{"formula": "F6O6Sb4Zn3", "sg": "I-43m", "xc": "DFT-r2SCAN", "electron DOS mass mde [m0]": 0.91, "electron effective density of states (Nc) at 300 K [cm^-3]": 2.2e+19, "gap to the next-higher conduction band [eV]": 0.00, "mh [m0]": 1.8, "valence band DOS mass [m0]": 6.2, "effective density of states in the valence band at 300 K [cm^-3]": 3.9e+20}
{"formula": "vacancy-ordered double perovskite Br6Rb2Ti", "xc": "r²SCAN+rVV10", "energy above the convex hull [meV atom⁻¹]": 0.0, "cohesive energy per atom [eV per atom]": 3.43, "density [g/cm3]": 4.13}
{"formula": "CsLiCeO3", "sg": "Cmcm", "xc": "r²SCAN shifted to the HSE06 gap", "n∞": 1.90, "electronic part of the relative permittivity (εel)": 3.61, "n(589 nm)": 1.95, "static electronic birefringence": 0.180, "refractive-index anisotropy at 589 nm": 0.204, "Vd": 26}
{"formula": "BaO8P2Zn2", "sg": "P21/c", "xc": "DFT-r2SCAN", "electron DOS mass mde [m0]": 0.50, "electron effective density of states (Nc) at 300 K [cm^-3]": 8.8e+18, "gap to the next-higher conduction band [eV]": 1.44, "mh [m0]": 47, "valence band DOS mass [m0]": 22, "effective density of states in the valence band at 300 K [cm^-3]": 2.6e+21}
{"formula": "Hf2InZn", "sg": "I4/mmm", "xc": "DFT-r2SCAN", "partial DOS of Hf 5d states at EF per eV and Hf atom": 1.11, "partial DOS of Zn 3d states at EF per eV and Zn atom": 0.016, "partial DOS of In 5s states at EF per eV and In atom": 0.012, "partial DOS of In 5p states at EF per eV and In atom": 0.29}
{"formula": "PaPdSi", "sg": "P3m1", "xc": "DFT-r2SCAN", "occupation n_3p per Si atom": 2.7, "silicon 3p band centre (filled states only, Fermi level at zero) [eV]": -2.88}
{"formula": "C28H34CdN6O10", "sg": "P-1", "xc": "r²SCAN+rVV10", "effective mass of electrons [m0]": 23.00}
{"formula": "A-La2O3", "xc": "DFT-r2SCAN", "electron DOS mass mde [m0]": 2.9, "electron effective density of states (Nc) at 300 K [cm^-3]": 1.3e+20, "gap to the next-higher conduction band [eV]": 0.80, "mh [m0]": 2.4, "valence band DOS mass [m0]": 9.8, "effective density of states in the valence band at 300 K [cm^-3]": 7.8e+20}
{"formula": "CuPd2Zn", "sg": "Fm-3m", "xc": "DFT-r2SCAN", "mean atomic volume [Å^3/atom]": 13.5}
{"formula": "As2La3P", "sg": "Immm", "xc": "r²SCAN+rVV10", "Pugh's ductility index (B/G)": 1.60, "longitudinal sound velocity [km s⁻¹]": 4.86, "transverse sound velocity [km s⁻¹]": 2.83, "average sound velocity [km s⁻¹]": 3.14, "TD [K]": 305, "κL,min [W/m-K]": 0.62}
{"formula": "S5Sc6Si", "sg": "C2/m", "xc": "DFT-r2SCAN", "CIELAB lightness L*": 59, "CIE 1976 a* coordinate": -9, "b* value": -7, "colour coordinate C* (CIELAB)": 11}
{"formula": "Bi3LaO16V4", "sg": "C222", "xc": "DFT-r2SCAN", "shear modulus [GPa]": 36.3, "Young's modulus of elasticity [GPa]": 98.9, "Poisson's ratio ν": 0.36, "density [g/cm3]": 5.83, "B [GPa]": 117, "universal anisotropy factor AU": 4.4}
{"formula": "HfMn2Se6Tl3", "sg": "C2/m", "xc": "r²SCAN+rVV10", "avg. Bader vol. (Tl) [Å^3]": 28.0, "avg. Bader vol. (Mn) [Å^3]": 12.2, "avg. Bader vol. (Hf) [Å^3]": 13.4, "avg. Bader vol. (Se) [Å^3]": 28.9}
{"formula": "B18Ba2Sr", "sg": "P4/mmm", "xc": "DFT-r2SCAN", "density of states at the Fermi energy [per eV per atom]": 0.010}
{"formula": "NiPd5Se8", "sg": "F-43m", "xc": "DFT-HSE06", "theoretical bandgap [eV]": 0.00}
{"formula": "B2Ba2O5", "sg": "P-1", "xc": "DFT-HSE06", "theoretical Eg (direct) [eV]": 5.83, "theoretical band gap in the presence of spin-orbit coupling [eV]": 5.63}